Calculated properties

We ran r2SCAN on wurtzite Al0.67Sc0.33N with La on 12.5% of the cation sites (stress-free, one quasi-random Al26Sc16La6N48 cell, uniform polarization reversal through the layered hexagonal structure) (remark: the same calculation in r2SCAN+rVV10 missed its lab check; real films switch at far lower fields) and found that its intrinsic Ec from the steepest slope of the path (forward) is 21.6 MV/cm and its intrinsic coercive field from the maximum slope of the switching path, backward is 25.3 MV/cm.